Computed values

According to B2GP-PLYP-D3(BJ)//ωB97X-D3(BJ), the gas-phase dissociative electron attachment e⁻ + Te(NH2) → Te⁻ + NH2 (remark: not checked against measurements) has a reaction threshold energy from thermochemistry at 0 K of 0.35 eV.

According to B2GP-PLYP-D3(BJ)//ωB97X-D3(BJ), the gas-phase dissociative electron attachment e⁻ + NiCp(allyl) → NiCp⁻ + allyl (remark: not checked against measurements; a ground state's spin is unsure) has a reaction threshold energy from thermochemistry at 0 K of 2.66 eV.

According to ωB97M-V//ωB97X-D3(BJ), the gas-phase dissociative electron attachment e⁻ + RuCp(SiH3)(CO) → Ru(SiH3)(CO) + Cp⁻ (remark: not checked against measurements) has a reaction threshold energy from thermochemistry at 0 K of 2.52 eV.

According to PBE0-D3(BJ)//ωB97X-D3(BJ), the gas-phase dissociative ionization e⁻ + WF5(OiPr) → WF4(OiPr) + F⁺ + 2 e⁻ (remark: not checked against measurements) has a reaction threshold energy from thermochemistry at 0 K of 22.35 eV.

At the r2SCAN-D4//ωB97X-D3(BJ) level, gas-phase negative ion formation via e⁻ + MgClBr → MgCl + Br⁻ (remark: not checked against measurements) shows a reaction threshold energy from thermochemistry at 0 K of 0.76 eV.

According to CCSD(T)//ωB97X-D3(BJ), IrH(CO)⁻ formation through loss of neutral CO in DEA to gaseous IrH(CO)2 (remark: not checked against measurements; includes a large, rough spin-orbit shift) has a reaction threshold energy from thermochemistry at 0 K of -0.06 eV.

At the ωB97M-V//ωB97X-D3(BJ) level, the gas-phase ion-pair formation e⁻ + AlCl2(NHMe) → AlCl(NHMe)⁺ + Cl⁻ + e⁻ (remark: not checked against measurements) shows a reaction threshold energy from thermochemistry at 0 K of 8.67 eV.

At the PBE0-D3(BJ)//ωB97X-D3(BJ) level, the gas-phase dissociative attachment of an electron to [GaI3]2 (ionic fragment: GaI3⁻, neutral fragment: GaI3) (remark: not checked against measurements) shows a reaction threshold energy from thermochemistry at 0 K of -1.29 eV.